DFT results

r²SCAN predicts that cubic TiAl7 (space group Fm-3m, cubic) has a volume per atom of 15.9 Å^3/atom.
PBEsol predicts that trigonal PbGe8Si3 (space group P3m1, trigonal) (+1.5% shear strain between [1-100] and [11-20]) has an E(ε) − E(0) of 0.543 meV/atom and a shearing stress of 0.381 GPa.
OFR2 gives cubic HfNbAl4 (space group F-43m, cubic) a volume per atom of 16.2 Å^3/atom.
LDA predicts that 2H-WTe2 (space group P63/mmc) (+2.4% biaxial strain in the (0001) plane, other dimensions held) has an E(ε) − E(0) of 15.86 meV/atom and an average in-plane stress (tensile positive) of 4.195 GPa.
LDA predicts that TaRu2Pt (space group I-4m2) has a N(E) within ~0.2 eV of EF of 0.646 states/eV per atom and a mean Fermi velocity ⟨vF⟩ of 4.052 10⁵ m/s.
r²SCAN gives trigonal SnCSi (space group P-3m1, trigonal) a min. optical phonon freq. at Γ (imag. as negative) of 76.30 cm-1.
r2SCAN+rVV10 predicts that rhombohedral CsRbCdSnCl6 (space group R3, rhombohedral) has a volume per atom of 30.4 Å^3/atom.
HSEsol predicts that tetragonal TiCuGeSi (space group P4/nmm, tetragonal) has a computed band-gap energy of 0.00 eV.
BEEF-vdW predicts that orthorhombic TiMoAl2 (space group Imm2, orthorhombic) has a N(E) within ~0.2 eV of EF of 0.742 states/eV per atom and a mean Fermi velocity ⟨vF⟩ of 2.549 10⁵ m/s.
PBEsol gives rhombohedral LaAlO3 (space group R-3c) (+2.4% uniaxial strain along [1-100], other dimensions held) an E(ε) − E(0) of 6.632 meV/atom and a σ (uniaxial, tension positive) of 8.123 GPa.
r2SCAN0 predicts that orthorhombic GeSi3 (space group Cmcm, orthorhombic) has a computed band-gap energy of 1.81 eV.
MACE-MPA-0 (machine-learned potential) predicts that L12 TiNi3 has a B0 of 201 GPa.
r²SCAN gives hexagonal V4LiCuC2 (space group P-6m2, hexagonal) a phonon contribution to the basal-plane electrical resistivity at 300 K of 71.08 uOhm cm, a c-axis electron-phonon resistivity at 300 K of 76.19 uOhm cm, an electron-phonon coupling strength λ of 0.782 and an electronic mean free path ℓ at 300 K of 2.046 nm.
LDA gives GeSb2SeTe3 (space group R3m) a second-order elastic constant C44 of 38.75 GPa and a νH of 0.236.
r²SCAN gives BaCaZnSb2 (space group Cmc21) a length of lattice vector a of 4.655 Å, a cell parameter along the b axis of 18.34 Å, a lattice parameter c of 7.418 Å, a D_calc of 5.101 g/cm3 and an average nearest-neighbor distance ⟨dNN⟩ of 2.995 Å.
LC-ωPBE gives trigonal GaAlN2 (space group P3m1, trigonal) a computed minimum direct band gap of 9.648 eV.